Within r2SCAN meta-GGA, YNi4Al (Cmmm) is found to have a net magnetic moment of 0.00 μB/atom. Within HSEsol, GaTaO4 (Pbcn) is found to have a volume of 10.3 Å³/atom. Within r2SCAN meta-GGA, Li3Cr3Te4I4 (R3m) is found to have a self-consistent anisotropy field in r2SCAN of -22.4 T, a self-consistent magnetic hardness κ in r2SCAN of 0.00, a self-consistent bound on the energy product in r2SCAN of 0 kJ/m³ and a magnetisation μ0M in r2SCAN of 0.26 T. Within r2SCAN meta-GGA, Zr3Fe4Ge4 (I4/mmm) is found to have a density of 7.46 g/cm³, an energy above competing phases of 12 meV/atom, a cohesive energy of 5.17 eV/atom and a states at Fermi level of 0.37 per eV per atom. LaRhSn (P-62m) was studied in GGA-PBE, where its volume equals 23.3 Å³/atom. Within HSEsol, Na2AuP (Cmcm) is found to have a formation energy of -0.49 eV/atom. Within HSE06 hybrid DFT, Ag2YBiS4 (R-3m) is found to have a theoretical least direct gap of 2.01 eV. Ac2AlTiO6 (I4/mmm) was studied in HSE06 hybrid DFT, where its largest atomic moment equals 0.66 μB, its magnetisation equals 0.00 T and its lead of parallel spins over the best other order equals -10 meV per magnetic atom. Ti2VWC4 (I4/mmm) was studied in r2SCAN meta-GGA, where its volume equals 9.8 Å³/atom. ordered PbTe0.5Se0.5 (R-3m) was studied in r2SCAN+rVV10, where its formation energy equals -0.57 eV/atom. WIrSi (Pnma) was studied in GGA-PBE, where its volume equals 14.4 Å³/atom. AlF3 (Pm-3m) was studied in r2SCAN meta-GGA, where its density equals 2.99 g/cm³ and its energy above competing phases equals 9 meV/atom. When AlF3 (R-3c) is measured, the density is 3.197 g/cm³ (293 K). CoIBr (I212121) was studied in r2SCAN+U+rVV10, where its volume equals 32.7 Å³/atom. Within r2SCAN+U, CuVF7 (Cmcm) is found to have a largest atomic moment of 0.75 μB, a magnetisation of 0.00 T and a lead of parallel spins over the best other order of -80 meV per magnetic atom. Within r2SCAN meta-GGA, ScZr8Cd (P21/m) is found to have a net magnetic moment of 0.11 μB/atom. Zr2Tl3C (P63/mmc) (without spin polarization) was studied in r2SCAN meta-GGA, where its volume equals 22.4 Å³/atom.